Simulation summary

| crystal | system | theory | remark | result |
|---|---|---|---|---|
| a-GeO₂ | one NH3 molecule, at one cell's bottleneck, in a ring of 11 Ge and 11 O atoms, centred 1.67 Å from the nearest atom of the undisturbed glass, closest contact H to O 2.16 Å | transition-state theory on r2SCAN+rVV10 | not checked against measurements; a learned potential made the glass; may hold only below about 10^-8 Pa; a lower path may be missing; uncertain by an order of magnitude or more; a real film may be far more permeable | log10 of the permeability in mol/(m s Pa) (that cell's, dilute gas, 25 °C) -15.1 |
| a-Al₃O₃N | one triplet O2 molecule, at one cell's bottleneck, in a ring of 5 Al and 5 O atoms, centred 1.22 Å from the nearest atom of the undisturbed glass, closest contact O to O 1.98 Å | transition-state theory on r2SCAN+rVV10 | not checked against measurements; a learned potential made the glass; bonds of the glass change; the search can miss sites where the gas takes an electron or reacts; for the intact gas, which may also react with the glass; the gas is partly an ion, which semilocal DFT favours; some of the gas's spin passes to the glass; a lower path may be missing; uncertain by an order of magnitude or more; a real film may be far more permeable | log10 of the permeability in mol/(m s Pa) (that cell's, dilute gas, 25 °C) -104.4; log10 of the permeability in mol/(m s Pa) (that cell's, dilute gas, 200 °C) -71.8; log10 of the permeability in mol/(m s Pa) (that cell's, dilute gas, 400 °C) -55.2 |
| a-GeS₂ | one CO2 molecule, bottleneck of one cell, d(center–nearest atom) = 2.52 Å in the unperturbed host, guest–host d_min = 2.88 Å for O···S | transition-state theory on r2SCAN+rVV10 | not checked against measurements; a learned potential made the glass; may hold only below about 10^5 Pa; the barrier is only a lower bound for its path; uncertain by an order of magnitude or more; a real film may be far more permeable | log10 of the permeability in mol/(m s Pa) (that cell's, dilute gas, 25 °C) -22.3 |
| a-LaAlO₃ | one Ne atom | transition-state theory on PBE0-D3(BJ) on r2SCAN+rVV10 geometries | not checked against measurements; a learned potential made the glass; uncertain by an order of magnitude or more; a real film may be far more permeable; in some cells the top is approximate, as no saddle converged | log10 of the permeability in mol/(m s Pa) (dilute gas, 25 °C, median over 5 cells) -48.3; log10 of the permeability in mol/(m s Pa) (dilute gas, 200 °C, median over 5 cells) -35.6; log10 of the permeability in mol/(m s Pa) (dilute gas, 400 °C, median over 5 cells) -29.2 |
| amorphous Ta3N5 | one He atom, at one cell's bottleneck, in a ring of 5 Ta and 5 N atoms, centred 1.65 Å from the nearest atom of the undisturbed glass, closest contact He to Ta 2.02 Å | transition-state theory on r2SCAN+rVV10 | not checked against measurements; a learned potential made the glass; bonds of the glass change; uncertain by an order of magnitude or more; a real film may be far more permeable | log10 of the permeability in mol/(m s Pa) (that cell's, dilute gas, 25 °C) -44.4; log10 of the permeability in mol/(m s Pa) (that cell's, dilute gas, 200 °C) -33.0; log10 of the permeability in mol/(m s Pa) (that cell's, dilute gas, 400 °C) -27.3 |
| amorphous TiSi2O6 | one H2O molecule, at one cell's bottleneck, in a ring of 1 Ti, 5 Si and 6 O atoms, centred 1.7 Å from the nearest atom of the undisturbed glass, closest contact H to O 1.68 Å | transition-state theory on r2SCAN+rVV10 | not checked against measurements; a learned potential made the glass; may hold only below about 10^-4 Pa; uncertain by an order of magnitude or more; a real film may be far more permeable | log10 of the permeability in mol/(m s Pa) (that cell's, dilute gas, 25 °C) -21.9 |
| amorphous Si₄₀O₇₀ cell representing SiOₓ at x = 1.75 | one triplet O2 molecule | transition-state theory on rev-vdW-DF2 on r2SCAN+rVV10 geometries | not checked against measurements; the glass is a bond-switching model; the search can miss sites where the gas takes an electron or reacts; uncertain by an order of magnitude or more; a real film may be far more permeable | log10 of the permeability in mol/(m s Pa) (dilute gas, 200 °C, median over 5 cells) -24.6; log10 of the permeability in mol/(m s Pa) (dilute gas, 400 °C, median over 5 cells) -21.7; log10 of the permeability in mol/(m s Pa) (dilute gas, 900 °C, median over 5 cells) -18.7 |
| a-La₂Si₂O₇ | one Ne atom, bottleneck of one cell, d(center–nearest atom) = 1.87 Å in the unperturbed host, guest–host d_min = 2.37 Å for Ne···O | transition-state theory on r2SCAN+rVV10 | not checked against measurements; a learned potential made the glass; bonds of the glass change; the gas only turns or shifts at the saddle; the top is approximate, as no saddle converged; uncertain by an order of magnitude or more; a real film may be far more permeable | log10 of the permeability in mol/(m s Pa) (that cell's, dilute gas, 25 °C) -37.5; log10 of the permeability in mol/(m s Pa) (that cell's, dilute gas, 200 °C) -28.8; log10 of the permeability in mol/(m s Pa) (that cell's, dilute gas, 400 °C) -24.4; log10 of the permeability in mol/(m s Pa) (that cell's, dilute gas, 900 °C) -19.9 |